Calculated properties

| compound | space group | theory | calculated band gap [eV] |
|---|---|---|---|
| rhombohedral NaBiF6 | R-3 | HSE06 | 5.6 |